Calculated properties

BaCdGa (space group #194), using the BaCdSn cell parameters
functional: HSE
N(E) within ~0.2 eV of EF: 0.965 states/eV per atom

PdInSb (space group Fmmm), on the lattice of AgInSb
functional: SG4
N(E) within ~0.2 eV of EF: 0.432 states/eV per atom

Sn₂Si₃C₄Ge (space group #156)
functional: OFR2
N(E) within ~0.2 eV of EF: 0.098 states/eV per atom

antiperovskite Er3InC (space group Pm-3m)
functional: GGA-PBEsol
remark: not the ground state; doubtful
N(E) within ~0.2 eV of EF: 3.049 states/eV per atom

TaNi₅ (space group #65)
functional: HSE12s
N(E) within ~0.2 eV of EF: 0.421 states/eV per atom

HfTaMg₂ (space group #123)
functional: DFT-LDA
N(E) within ~0.2 eV of EF: 1.013 states/eV per atom
mean carrier speed at the Fermi energy: 3.331 10⁵ m/s

BaPd₂Si (space group #166), using the BaPd₂Ga cell parameters
functional: optB88-vdW
N(E) within ~0.2 eV of EF: 0.608 states/eV per atom
mean carrier speed at the Fermi energy: 5.598 10⁵ m/s

IrRh (space group #59)
functional: DFT-LDA
N(E) within ~0.2 eV of EF: 1.088 states/eV per atom